Task: estimate the HSE06 result for a germanium atom occupying a nickel lattice site (GeNi) in HfNi₂Si₂ (I4/mmm, tetragonal) (sublattice concentration 1/10).
Answer: DOS near EF (about ±0.4 eV) 0.263 states/eV per atom

Q: What does PET-MAD-S 1.6 (machine-learned potential) give for SrIrGe₃ (Fmm2, orthorhombic)?
A: The atomic volume is 20.3 Å³/atom.

Task: estimate the SevenNet-l3i5 (machine-learned potential) result for an arsenic atom occupying a germanium lattice site (AsGe) (next to 3 Ge and 1 Sn) in Sn₇Ge₄Si₃ (Cm, monoclinic) (sublattice concentration 1/12).
Answer: ΔE_sub 0.18 eV

Q: What does PBEsol give for the neutral sulfur vacancy (VS) in La₅Pb₃S (P6₃/mcm, hexagonal) (36-atom simulation cell, with respect to the elemental phases)?
A: The ΔEf is 4.67 eV.

Q: What does PBEsol give for the (11-20) surface of LuLaO2 (R-3m) (10.1 Å film)?
A: The surface energy γ is 1.52 J m-2.

Q: What does r2SCAN give for W6IrCo (Pm-3)?
A: The DOS near EF (about ±0.4 eV) is 0.889 states/eV per atom, the spin polarization near the Fermi level is -5.22 % and the maximum site-projected spin moment is 1.737 μB.

Q: What does r2SCAN give for a (110)-oriented surface of Fr₂PdH₆ (Fm-3m, cubic) (6.4 Å slab)?
A: The E_vac − E_VBM is 5.11 eV.

Task: estimate the r2SCAN result for Bi substituting for S (site 2 of 10) in AgZn3InS5 (P1) (1 in 20).
Answer: ΔE_sub 3.37 eV

Q: What does HSE06+D3(BJ) give for a 2D form of NbMo₃S₄Se₄ (Cm, monoclinic) (thickness of 2 layers)?
A: The workfunction is 5.85 eV.

Task: estimate the r2SCAN+D3(BJ) result for a chlorine atom occupying an oxygen lattice site (ClO) (next to 1 Ga and 1 Si) in langasite-type Ca₃Ga₃Si₂TaO₁₄ (sublattice concentration 1/28).
Answer: ΔE_sub 5.17 eV

Task: estimate the r2SCAN result for a (111)-oriented surface of Sc₆Ga₂N (Fm-3m, cubic) (15.0 Å slab).
Answer: surface energy γ 1.36 J m-2

Q: What does HSE06 give for neutral hydrogen at an interstitial site (Hᵢ) in CdSn₅Te₆ (C2/m, monoclinic) (36-atom simulation cell, with respect to the elemental phases) (remark: doubtful: it includes the strain energy of another functional's geometry)?
A: The ΔEf is 1.28 eV.